Within r²SCAN + spin-orbit coupling, conduction-band electrons in monoclinic YAs3O9 (No. 9) is found to have a maximum PF/τ at 300 K of 3.2 ×10¹⁰ W/(m K² s), a maximum PF/τ at 600 K of 8.5 ×10¹⁰ W/(m K² s) and a maximum PF/τ at 900 K of 14 ×10¹⁰ W/(m K² s). Conduction-band electrons in triclinic ordered Ga1.5Al0.5O3 (No. 2) was studied in HSE06 + spin-orbit coupling, where its maximum PF/τ at 300 K equals 2.3 ×10¹⁰ W/(m K² s), its maximum PF/τ at 600 K equals 6.4 ×10¹⁰ W/(m K² s) and its maximum PF/τ at 900 K equals 12 ×10¹⁰ W/(m K² s). Within HSE06 + spin-orbit coupling, p-type conduction in monoclinic Sr2PtTeO6 (No. 12) is found to have a maximum PF/τ at 300 K of 11 ×10¹⁰ W/(m K² s), a maximum PF/τ at 600 K of 19 ×10¹⁰ W/(m K² s) and a maximum PF/τ at 900 K of 22 ×10¹⁰ W/(m K² s). Conduction-band electrons in monoclinic WSiO5 (No. 15) was studied in r²SCAN + spin-orbit coupling, where its maximum PF/τ at 300 K equals 16 ×10¹⁰ W/(m K² s), its maximum PF/τ at 600 K equals 35 ×10¹⁰ W/(m K² s) and its maximum PF/τ at 900 K equals 52 ×10¹⁰ W/(m K² s). Within HSE06 + spin-orbit coupling, holes in BaAl2Se4 (Cccm) is found to have a maximum PF/τ at 300 K of 9.0 ×10¹⁰ W/(m K² s), a maximum PF/τ at 600 K of 22 ×10¹⁰ W/(m K² s) and a maximum PF/τ at 900 K of 29 ×10¹⁰ W/(m K² s). Conduction-band electrons in monoclinic Cu2HgSnTeS3 (No. 8) was studied in HSE06 + spin-orbit coupling, where its maximum PF/τ at 300 K equals 1.9 ×10¹⁰ W/(m K² s), its maximum PF/τ at 600 K equals 6.7 ×10¹⁰ W/(m K² s) and its maximum PF/τ at 900 K equals 14 ×10¹⁰ W/(m K² s). Holes in Se (C2221) was studied in r²SCAN + spin-orbit coupling, where its highest power factor normalised by the relaxation time at 300 K with a Seebeck coefficient of magnitude no less than 100 microvolts per K equals 21 ×10¹⁰ W/(m K² s). Within r²SCAN + spin-orbit coupling, conduction-band electrons in tetragonal Ba4Zr3TiO12 (No. 107) is found to have a highest power factor normalised by the relaxation time at 300 K with a Seebeck coefficient of magnitude no less than 100 microvolts per K of 16 ×10¹⁰ W/(m K² s). Within r²SCAN + spin-orbit coupling, conduction-band electrons in luzonite-type In0.75Ga0.25As (No. 215) (remark: The undoped crystal's own electrons and holes change the coefficient by 10 μV/K or more up to 10¹⁸ per cm³ at 600 K and up to 10¹⁸ at 900 K, and the second set's often at heavier doping and lower temperature too. Those values hang on the gap, and on giving electrons and holes the same relaxation time. r2SCAN usually makes a gap too narrow. HSE06 gives these bands a gap of 0.48 eV) is found to have a highest power factor normalised by the relaxation time at 600 K with a Seebeck coefficient of magnitude no less than 100 microvolts per K of 1.5 ×10¹⁰ W/(m K² s) and a highest power factor normalised by the relaxation time at 900 K with a Seebeck coefficient of magnitude no less than 100 microvolts per K of 3.4 ×10¹⁰ W/(m K² s). Within HSE06 + spin-orbit coupling, p-type conduction in monoclinic Sn(SO3)2 (No. 14) is found to have a maximum PF/τ at 300 K of 6.4 ×10¹⁰ W/(m K² s), a maximum PF/τ at 600 K of 14 ×10¹⁰ W/(m K² s) and a maximum PF/τ at 900 K of 19 ×10¹⁰ W/(m K² s). Conduction-band electrons in cubic ordered GaAs0.75P0.25 (No. 215) was studied in HSE06 + spin-orbit coupling, where its maximum PF/τ at 300 K equals 20 ×10¹⁰ W/(m K² s), its maximum PF/τ at 600 K equals 61 ×10¹⁰ W/(m K² s) and its maximum PF/τ at 900 K equals 120 ×10¹⁰ W/(m K² s). Within HSE06 + spin-orbit coupling, conduction-band electrons in tetragonal ordered MgTe0.8S0.2 (No. 119) is found to have a highest power factor normalised by the relaxation time at 600 K with a Seebeck coefficient of magnitude no less than 100 microvolts per K of 4.7 ×10¹⁰ W/(m K² s) and a highest power factor normalised by the relaxation time at 900 K with a Seebeck coefficient of magnitude no less than 100 microvolts per K of 8.1 ×10¹⁰ W/(m K² s).